Calculated properties

Formula  Symmetry  System  lab value  Theory  Remark  Result
lithium strontium selenide (Li$_{2}$SrSe$_{2}$)  P$\bar{3}$m1, #164  -  -  GGA-PBEsol  -  cell volume per atom 22.5 Å3/atom
Ti-Nb-Ga compound TiNb$_{2}$Ga  P4$_{2}$/mmc, #131  on the lattice of TiNb2Sn  -  optB88-vdW  -  calculated energy gap 0.00 eV
MgGa$_{2}$Se$_{4}$ (magnesium gallium selenide)  P$\bar{4}$2m, #111  -  -  PBEsol+D3  without LO-TO splitting  top zone-centre optical mode 323 cm^-1
copper titanium telluride (Cu$_{4}$TiTe$_{4}$)  I$\bar{4}$2m, #121  -  -  BLYP  -  calculated minimum direct energy gap 1.171 eV
TiVMoTe6  Cm  -  -  optB86b-vdW  -  electronic DOS in a window of about ±0.4 eV centered on the Fermi energy 0.610 states/eV per atom
lanthanum gallium nitride (La$_{4}$Ga$_{2}$N)  I4/mmm, #139  -  -  r²SCAN  -  cell volume per atom 28.2 Å3/atom
α-PbO2-type germanium dioxide  -  -  GeO2 (rutile, P42/mnm): band gap = 4.68 eV  TPSSh  -  calculated energy gap 3.32 eV
Ba$_{2}$Zn$_{2}$SiGa  P$\bar{6}$m2, #187  -  -  r²SCAN  -  basal-plane ρ$_{e}$-ph at 300 K 46.57 μΩ·cm; 300 K lattice-scattering resistivity along c 836.8 μΩ·cm; electron-phonon mass enhancement parameter λ 0.466; electron mean free path (EMFP) at 300 K 3.826 nm
iron palladium rhodium germanide (FePdRhGe)  F$\bar{4}$3m, #216  -  -  MS-PBEl  -  E$_{f}$ -0.32 eV per atom
ordered MgSe$_{0.4}$Te$_{0.6}$  R3m, #160  -  -  HISS  -  average electron effective mass 0.23 m₀
ScNi4Pb  Cmmm  on the lattice of ScNi4Ga  -  optB86b-vdW  -  calculated energy gap 0.00 eV
SnGe$_{4}$C  P3m1, #156  -  -  PET-OMAD-S (machine-learned potential)  -  compression modulus 69 GPa
Sr-Ru-Ga compound SrRuGa  P4/nmm, #129  -  -  MACE-MPA-0 (machine-learned potential)  -  isotropic shear modulus μ (Hill approximation) 20.26 GPa; polycrystalline Young's modulus (Hill) 47.42 GPa; single-crystal elastic constant C11 91.33 GPa; single-crystal elastic constant C12 21.34 GPa; single-crystal elastic constant C13 13.30 GPa; single-crystal elastic constant C33 15.40 GPa
Hf-Zr-Zn compound HfZrZn  P6$_{3}$/mmc, #194  -  -  HSE  -  E$_{f}$ -0.04 eV per atom
scandium indium silicide (Sc$_{3}$In$_{4}$Si$_{2}$)  P$\bar{6}$2m, #189  -  -  r2SCAN+SOC  -  E$_{f}$ -0.32 eV per atom
calcium copper silicide (Ca$_{2}$CuSi)  Amm2, #38  on the lattice of Ca2IrSi  -  r²SCAN  -  ⟨d$_{NN}$⟩ 2.652 Å; average of the 2 shortest interatomic distances from the Cu site 2.292 Å